Calculated properties

r2SCAN meta-GGA gives the Ta3B2(201) surface (P4/mbm) a γ_surf of 3.26 J/m². r2SCAN meta-GGA gives the Co3IrSi2P2(011) surface (P21) (no spin) a γ_surf of 2.00 J/m². r2SCAN meta-GGA predicts that the SrSi4O9(10-11) surface (P321) (remark: may be polar) has a γ_surf of 1.39 J/m². r2SCAN+U predicts that the K2FeAlO4(110) surface (C2221) has a γ_surf of 0.99 J/m². r2SCAN meta-GGA predicts that the Ni3Ir13(111) surface (Amm2) has a γ_surf of 2.59 J/m². r2SCAN+rVV10 predicts that the Cs2Sr4Te5(0001) surface (P-3m1) has a γ_surf of 0.10 J/m². r2SCAN meta-GGA predicts that the Li3Rh3Pd2In2(11-20) surface (R-3m) has a γ_surf of 1.35 J/m². r2SCAN meta-GGA gives the ZrCuSb2(111) surface (Pmmn) a γ_surf of 0.84 J/m². r2SCAN meta-GGA gives the ScCu(100) surface (Cmcm) a γ_surf of 1.44 J/m². r2SCAN meta-GGA gives the Ca2LaMoO5N(010) surface (P21) a γ_surf of 0.96 J/m². r2SCAN meta-GGA gives the TaNb(212) surface (P42/mmc) a γ_surf of 2.55 J/m². r2SCAN+rVV10 predicts that the CsTl3F4(301) surface (Pm) has a γ_surf of 0.27 J/m².